First-principles data

crystal & method & remark & distance to the nearest Al atom (at the step's foot) [Å] & magnitude of its Hirshfeld spin moment (at the step's foot) [μB] \\
\hline
one adsorbed tungsten atom at a step with a triangular microfacet (B type) on the (111) surface of aluminum & r2SCAN+rVV10 & the adatom is metastable, as it's lower once it enters or rearranges the surface; the adatom is partly embedded, or the surface buckles under it & 2.48 & 0.00 \\